First-principles data

Crystal & Symmetry & Functional & Vibrational free energy at 50 K [meV per atom] & Vibrational free energy at 100 K [meV per atom] & Vibrational free energy at 200 K [meV per atom] & Vibrational free energy at 298 K [meV per atom] & Vibrational free energy at 600 K [meV per atom] & Vibrational free energy at 1000 K [meV per atom] \\
\hline
C$_{14}$H$_{10}$O$_6$U & C2/m, no. 12 & r2SCAN+rVV10 & 190 & 188 & 182 & 172 & 120 & 12 \\
Zn$_3$Ru & I4/mmm, no. 139 & r²SCAN & 30 & 26 & 8 & -21 & -155 & -391 \\